When the (11-20) facet of CsMnVCl₆ (#149) (film 6.3 angstroms in thickness) is calculated with r²SCAN, the net magnetic moment is 0.78 μB per atom.